DFT results

With DFT (PBEsol), we obtain for the (010) surface plane of WRuCu₂Al₆ (Amm2) (4.3 Å film) a surface energy of 1.53 J/m².
Calculations on the (010) surface plane of Y₂Rh₂Zn (C2/c) (10.6 Å film) with r2SCAN+SOC (remark: doubtful: it includes the strain energy of another functional's geometry) yield a surface energy of 1.48 J/m².
With DFT (PBEsol), we obtain for the (100) surface plane of Ca₂Ir₂In (P4/mbm) (13.7 Å film) a surface energy of 1.21 J/m².
With HSE06 hybrid DFT, we obtain for the (001) surface plane of SrPtH₄ (Immm) (14.0 Å film) a surface energy of 0.22 J/m².
With r2SCAN meta-GGA, we obtain for the (100) surface plane of Cu₅Ge (Cmmm) (3.6 Å film) a surface energy of 1.48 J/m².
With SevenNet-0 (machine-learned potential), we obtain for the (10-10) surface plane of PdNi₅ (P-62m) (3.8 Å film) a surface energy of 2.27 J/m².
With r2SCAN meta-GGA, we obtain for the (100) surface plane of VFePtPd (I-4m2) (7.5 Å film) (remark: doubtful) a surface energy of 2.45 J/m².
Calculations on the (110) surface of RbSb2 (C2/m) (15.9 Å film) with HISS (remark: doubtful: it includes the strain energy of another functional's geometry) yield a surface energy of 0.59 J/m².
With PBEsol+D3, we obtain for the (100) surface plane of SrAu₂SiSe₄ (I222) (6.6 Å film) (remark: doubtful: it includes the strain energy of another functional's geometry) a surface energy of 0.67 J/m².
Calculations on the (100) surface plane of PtCu₂Al (I-4m2) (3.7 Å film) with r2SCAN meta-GGA yield a surface energy of 1.77 J/m².
Calculations on the (110) surface plane of Y₅Ir₄In (P4/mmm) (4.7 Å film) with HSE06 hybrid DFT (remark: doubtful: it includes the strain energy of another functional's geometry) yield a surface energy of 1.17 J/m².
With SevenNet-l3i5 (machine-learned potential), we obtain for the (100) surface plane of Zr₂N₂O (I4/mmm) (12.0 Å film) a surface energy of 0.89 J/m².
Calculations on the (110) surface plane of FeCo₄Al₅ (P4/mmm) (4.0 Å film) with EAM (force field) yield a surface energy of 1.19 J/m².
Calculations on the (010) surface plane of Ag₃AuS₂ (Ibam) (12.7 Å film) with MS1 (remark: doubtful: it includes the strain energy of another functional's geometry) yield a surface energy of 0.13 J/m².
With r2SCAN meta-GGA, we obtain for the (100) surface plane of U₂SbN₂ (I4/mmm) (5.7 Å film) (remark: doubtful: it includes the strain energy of another functional's geometry) a surface energy of 1.49 J/m².
With MACE-MPA-0 (machine-learned potential), we obtain for the (0001) surface of Sc6Sn2O (P-3m1) (5.1 Å film) a surface energy of 1.09 J/m².
Calculations on the (311) surface plane of Cu3Au-type NbIr₃ (5.9 Å film) with r2SCAN meta-GGA yield a surface energy of 3.45 J/m².
With DFT-LDA, we obtain for the (100) surface plane of Ag₂SiS₃ (Cmc2₁) (17.1 Å film) (remark: doubtful: it includes the strain energy of another functional's geometry) a surface energy of 0.22 J/m².
With WC, we obtain for the (11-20) surface plane of ScSb (P6₃/mmc) (4.1 Å film) (remark: doubtful: it includes the strain energy of another functional's geometry) a surface energy of 0.90 J/m².
Calculations on the (001) surface plane of Y₃Cu₂Zn₄ (C2/m) (15.1 Å film) with DFT (PBEsol) yield a surface energy of 1.08 J/m².
With DFT-LDA, we obtain for the (001) surface plane of GaSb (P4₂/mnm) (8.7 Å film) (remark: doubtful: it includes the strain energy of another functional's geometry) a surface energy of 0.54 J/m².
With MEAM (force field), we obtain for the (311) surface plane of L12 FePd₃ (5.8 Å film) a surface energy of 2.03 J/m².
Calculations on the (100) surface of PbSe2 (I4/mcm) (6.4 Å film) with HISS+SOC (remark: doubtful: it includes the strain energy of another functional's geometry) yield a surface energy of 0.32 J/m².
With r2SCAN meta-GGA, we obtain for the (10-10) surface plane of B8 AlP (12.4 Å film) a surface energy of 1.18 J/m².
With HSEsol+SOC, we obtain for the (11-20) surface plane of TaW₂MoN₄ (P-6m2) (4.3 Å film) (remark: doubtful: it includes the strain energy of another functional's geometry) a surface energy of 3.01 J/m².
With r2SCAN meta-GGA, we obtain for the (010) surface of Sc6ZnAl5 (Cmmm) (21.2 Å film) a surface energy of 1.39 J/m².
Calculations on the (100) surface of Ga7Al3 (C2/m) (7.4 Å film) with MACE-MPA-0 (machine-learned potential) yield a surface energy of 0.63 J/m².
Calculations on the (11-20) surface plane of NiSiP₂ (P3m1) (3.4 Å film) with HSE06 hybrid DFT (remark: doubtful: it includes the strain energy of another functional's geometry) yield a surface energy of 0.93 J/m².
Calculations on the (010) surface plane of SrVO₃ (P2₁/m) (5.9 Å film) with DFT (PBEsol) yield a surface energy of 0.69 J/m².
Calculations on the (10-10) surface of La2Sc (R32) (7.1 Å film) with r2SCAN meta-GGA yield a surface energy of 0.86 J/m².
Calculations on the (100) surface plane of Ir₂Zn₂B (P4/mbm) (8.5 Å film) with PET-OMat-S (machine-learned potential) yield a surface energy of 2.19 J/m².
With WC, we obtain for the (110) surface plane of MgYNiCu (F-43m) (11.4 Å film) (remark: doubtful: it includes the strain energy of another functional's geometry) a surface energy of 1.18 J/m².